Simulation summary

two-atom system of uncharged Ar and Hg in free space, lowest-energy state found, with respect to the isolated atoms / scalar-relativistic ωB97M-V (remark: not checked against measurements) / interaction potential at an internuclear distance of 1.3 Å 50.08 eV / interaction potential at an internuclear distance of 1.4 Å 34.62 eV / interaction potential at an internuclear distance of 1.5 Å 24.14 eV / interaction potential at an internuclear distance of 1.6 Å 16.98 eV / interaction potential at an internuclear distance of 1.8 Å 8.648 eV / interaction potential at an internuclear distance of 2 Å 4.553 eV
hydroxylated (-111) surface of monoclinic HfO<sub>2</sub> with 2.3 terminal OH/nm² and 2.3 bridging OH/nm², band of the Hf-O stretch of OH bonded to two Hf (mixed with the skeletal bend at Hf bonded to three Br and three O; one mode per cell) at the reacting site after the step O-H* + HfBr4 → O-HfBr3* + HBr, A<sub>cell</sub> = 1.3 nm² / PBEsol (remark: such values missed their lab check in r2SCAN+rVV10; the product may have lower forms; less sure, as it couples to atoms that were held) / harmonic frequency ω 424 cm-1
P21/c monoclinic phase of ZrO<sub>2</sub> with Ce dopants occupying 12.5% of cation sites, zero pressure, one Zr<sub>28</sub>Ce<sub>4</sub>O<sub>64</sub> SQS / r²SCAN+rVV10 / average dynamical charge of Ce, Born (transverse) 5.51 e / average dynamical charge of Zr, Born (transverse) 5.36 e / average dynamical charge of O, Born (transverse) -2.69 e
Zn-doped tetragonal (P42/nmc) Hf<sub>0.5</sub>Zr<sub>0.5</sub>O<sub>2</sub> with Zn on 3.12% of cation sites and compensating vacancies on 1.56% of O sites, film constrained in plane to the (111) net of the polar phase, biaxially strained by 0%, own lowest-energy orientation, alloy modeled by one Zr<sub>16</sub>Hf<sub>15</sub>ZnO<sub>63</sub> SQS / PBEsol (remark: not checked against measurements) / shortest lattice parameter of the pseudocubic cell 5.065 Å / intermediate pseudocubic lattice parameter 5.066 Å / max(a<sub>pc</sub>, b<sub>pc</sub>, c<sub>pc</sub>) 5.179 Å
monoclinic zirconia, O-site C, charge +2, spin 1, on the O site with 3 Zr at a mean 2.09 Å, about C1 symmetry, nucleus: Zr with 6 O at 2.03 to 2.19 Å and 1 C at 2.40 Å, 2.4 Å from the atom with the most spin / r²SCAN on HSE06 geometries (remark: this charge is never the stable one; the ground state is unsure; the isotropic part lacks core polarization; in a test radical the isotropic part was over 25% off the all-electron value) / b(⁹¹Zr) (axial hf coupling, A∥ = a + 2b) -5.36 MHz
amorphous Ta2O5 between TiN(001) electrodes, O atom (bonded to 3 Ta at 1.97 to 2.75 Å and 1 Ti at 2.07 Å; 2.1 Å into the amorphous Ta2O5 from the electrode's outer plane) in a stack / LAK ΔSCF on r²SCAN geometries (remark: atoms' shifts narrowly missed their lab check; one small model of the interface; the shift's zero is unsure by a few tenths of an eV) / ΔBE(O 1s) vs. the mean in amorphous Ta<sub>2</sub>O<sub>5</sub> at 3–5.5 Å from the metal -0.34 eV
Si(100)-(2×1) bearing one H and one OH per dimer, with the OH groups lined up along one side of the row, etch step (*Si)2(*SiH)Si(OH) + H2O(g) + H2O(g) → (*Si)2Si(OH)2 + *SiH2 + H2O(g) (H2O breaking the Si-Si dimer bond, with a second H2O as the proton's relay), A = 1.18 nm² per surface cell / transition-state theory on rev-vdW-DF2//r²SCAN+rVV10 (remark: r2SCAN+rVV10 missed its lab check on barriers; a higher saddle may lie on the way) / log10 of the kinetic constant in s⁻¹ for the adsorbed molecule passing over the barrier at 25 °C -14.5 / log10 of the kinetic constant in s⁻¹ for the adsorbed molecule passing over the barrier at 250 °C -3.2 / log10 of the kinetic constant in s⁻¹ for the adsorbed molecule passing over the barrier at 600 °C 2.7
AlB2-type scandium diboride in P6/mmm, r2SCAN-relaxed structure / r²SCAN + Boltzmann transport with a constant mean free path (remark: this method missed its lab check; a component's sign depends on the scattering that is assumed; the bands' parts of the mean Hall coefficient nearly cancel, so unequal scattering could change even its sign) / low-field ordinary Hall constant at 295 K for a field applied along the a direction (positive if hole-like) 0.429 ×10⁻¹⁰ m³/C / 295 K low-field ordinary Hall coefficient (B along c, electrons negative, holes positive) -0.503 ×10⁻¹⁰ m³/C / ordinary ⟨R<sub>H</sub>⟩ (295 K, B → 0, orientation average) 0.118 ×10⁻¹⁰ m³/C